Simulation summary

crystal  space group  case  functional  remark  result
hydroxylated (101) face of α-cristobalite SiO₂ with 4.9 OH nm⁻² present as single silanols  -  band of the bend of OH bonded to Hf and Si (one mode per cell) at the reacting site before the step O-HfCl3* + MeNH2 → O-HfCl2(NHMe)* + HCl (earlier: HfCl4 binds at O-H and loses Cl as HCl), simulation cell of 1.6 nm²  DFT-PBEsol  such values missed their lab check in r2SCAN+rVV10  ν̃_harm 1152 cm^-1
bare Cu(111) slab  -  O atom (bonded to C; one of 6 alike) of intact adsorbed dicobalt hexacarbonyl tert-butylacetylene, surface concentration Γ = 0.67 nm⁻²  r2SCAN ΔSCF on r2SCAN+rVV10 geometries  not checked against measurements; partly dissociated, with a bond stretched by over 18%  ΔEB(O 1s) + Φ(adsorbate-free surface), relative to gaseous Co2(CO)6(HC≡CtBu), O bonded to C -3.05 eV; initial-state part of the O 1s shift (relative to O bonded to C in gaseous CCTBA, after adding the adsorbate-free surface's work function) -0.37 eV; final-state (screening) part of the O 1s shift (relative to O bonded to C in gaseous CCTBA, after adding the adsorbate-free surface's work function) -2.68 eV
ZnInGaO₄ (IGZO)  R3m  Pt-on-In substitution (Pt(In)), ordered host, 1×10²⁰ defects per cm³ in charge state +1, excluding free-carrier scattering  r2SCAN + T-matrix and Boltzmann transport  this method missed its lab check on dopants that give free carriers; the defect's scattering is probably a little low; the real, disordered material conducts heat much less well  mean phonon relaxation rate due to defect scattering at 0.5 THz 0.016 ns⁻¹; mean phonon relaxation rate due to defect scattering at 1 THz 0.24 ns⁻¹; mean phonon relaxation rate due to defect scattering at 1.5 THz 1.3 ns⁻¹
Si on Ga's site with added H near the interface of pseudomorphic Al0.25Ga0.75N on GaN(0001)  -  3.6 Å into the GaN from interface 1, the Ga face, (0001), of GaN against Al0.25Ga0.75N  HISS  one site in one model; not checked against measurements  energy released on binding a free H atom with the Fermi level at the bottom of the GaN conduction band 1.47 eV
o-hafnium(IV) oxide  Pca2₁  F-on-O substitution paired with an Y-on-Hf substitution (F(O)–Y(Hf)), charge +1, spin 1/2, on the O site with 3 Hf at a mean 2.10 Å, about C1 symmetry, nucleus: Hf with 7 O at 2.03 to 2.28 Å, 4.54 Å from the atom with the most spin  PBEsol on HSE06 geometries  the electron may be partly the host's own; the isotropic part lacks core polarization  isotropic hyperfine coupling constant of ¹⁷⁷Hf 1.36 MHz; ¹⁷⁷Hf anisotropic hyperfine parameter b (A∥ = a + 2b) 1.96 MHz
amorphous indium gallium zinc oxide with an atomic ratio of In:Ga:Zn = 5:1:6  -  O atom (bonded to 1 In, 1 Ga and 2 Zn; 3.72 Å from the defect) at interstitial H (charge -1; as H on metal; nearest metals Zn at 1.6 Å, In at 2.0 Å, Zn at 2.4 Å, Zn at 2.6 Å and Zn at 3.2 Å)  LAK on r2SCAN geometries  such values missed their lab check; a learned potential made the glass; usually not the lowest form at this charge; includes a lasting rearrangement of the glass  nuclear quadrupole coupling constant C_Q of ¹⁷O 1.56 MHz
β-Si3N4(0001) with 6.0 OH and 6.0 NH per nm²  -  C atom (bonded to 3 H and Ga; one of 3 alike) of intact adsorbed GaMe3, coverage 0.67 per nm²  r2SCAN+rVV10  the surface is metastable, as it has a lower form  bond distance R(C–H) 1.09 Å; bond distance R(C–Ga) 1.97 Å; height h above the top non-H atom of the adsorbate-free slab 2.4 Å
non-crystalline In-Zn oxide of metal composition In:Zn = 2:1  -  O vacancy (charge 0)  DFT (r2SCAN)  not checked against measurements; a learned potential made the glass; with the core hole its sign may differ; some sites may ionize in a larger cell; some sites aren't minima in HSE06; some sites include a lasting rearrangement of the glass  O 1s core-level shift ΔEB in the initial-state approximation, averaged over all O within 4 Å of the defect and referenced to those atoms without the defect (mean value for 23 sites) 0.06 eV; ΔBE(O 1s) (initial state, with defect minus without for the same atoms, mean over O at r ≤ 4 Å from the defect, min over 23 sites) -0.28 eV; initial-state O 1s ⟨EB(with defect) − EB(without defect)⟩ over the same O atoms within 4 Å of the defect (maximum of 23 sites) 0.38 eV; initial-state O 1s ΔBE scatter (1σ) among 23 sites, each averaged over O within 4 Å of the defect, relative to the same atoms without the defect 0.15 eV